Within vdW-DF-cx, AgAuBr2 (silver gold bromide) (C2/m, #12) is found to have a theoretical band gap of 1.65 eV.

Li4MgSb2 (R-3m) was studied in HSE06 hybrid DFT, where its theoretical band gap equals 0.54 eV.

AsTe (R-3m, #166) was studied in r²SCAN+rVV10, where its theoretical band gap equals 0.00 eV.

Within HSE06 hybrid DFT, SmAgSe2 (samarium silver selenide) (P3m1, #156) (remark: 4f levels left out) is found to have a theoretical band gap of 2.44 eV.

Within r2SCAN meta-GGA, LuZn4 intermetallic (I4/mmm, #139) is found to have a theoretical band gap of 0.00 eV.

LiBiO2 (lithium bismuth oxide) (Pccm, #49) was studied in HSE06 hybrid DFT, where its theoretical band gap equals 3.13 eV.

Within HSE06 hybrid DFT, RbAuO2 (rubidium gold oxide) (Cmcm, #63) is found to have a theoretical band gap of 3.36 eV.

Within HSE06 hybrid DFT, Sr3H3I2Br (Pmm2, #25) is found to have a theoretical band gap of 4.26 eV.

Within HSE06 hybrid DFT, ZnIn2Se2S2 (C2, #5) is found to have a theoretical band gap of 2.01 eV.

Ba4Ti3O10 (barium titanium oxide) (Fmm2, #42) was studied in HSE06 hybrid DFT, where its theoretical band gap equals 3.84 eV.

Within HSE06 hybrid DFT, Cs2LuF5 (cesium lutetium fluoride) (I-4m2, #119) is found to have a theoretical band gap of 6.52 eV.

Within HSE06 hybrid DFT, niobium dioxide bromide (P2_1/m, #11) is found to have a theoretical band gap of 2.71 eV.

AgSnCl3 (silver tin chloride) (R3c, #161) was studied in HSE06 hybrid DFT, where its theoretical band gap equals 4.15 eV.

gamma-copper monoiodide (F-43m, #216) was studied in HSE06 hybrid DFT, where its theoretical band gap equals 2.72 eV. When it is measured, the band gap is 2.95 eV (sphalerite, 298 K, direct).

Na2CuSbCl6 (R3, #146) was studied in HSE06 hybrid DFT, where its theoretical band gap equals 3.65 eV.

CaMg2GaN3 (calcium magnesium gallium nitride) (R3m, #160) was studied in r2SCAN meta-GGA, where its theoretical band gap equals 1.52 eV.

Si10N13 (P-6, #174) was studied in HSE06 hybrid DFT, where its theoretical band gap equals 5.30 eV. In experiments on SiN1.3 (alloy, amorphous), the optical gap is 4.65 eV (film, LPCVD at 830 C, as-deposited, ellipsometry).

Within GW (G0W0@r²SCAN), zirconium nitride bromide (Pmmn, #59) is found to have a theoretical band gap of 3.08 eV.

Within r2SCAN meta-GGA, Nb4C3H (Pm-3m, #221) is found to have a theoretical band gap of 0.00 eV.

Within G0W0 with spin-orbit coupling, K4HgAs2 (potassium mercury arsenide) (R-3m, #166) is found to have a theoretical band gap of 1.87 eV.

Within r2SCAN meta-GGA, Ir2ZnGe3 (iridium zinc germanide) (Pn-3m, #224) is found to have a theoretical band gap of 0.00 eV.

lead uranate (R-3m, #166) was studied in BEEF-vdW, where its theoretical band gap equals 1.64 eV.

Within r2SCAN meta-GGA, LiCa3NbN4 (lithium calcium niobium nitride) (I4_1/a, #88) is found to have a theoretical band gap of 2.27 eV.

K3HTe (Pm-3m, #221) was studied in HSE06 hybrid DFT, where its theoretical band gap equals 3.86 eV.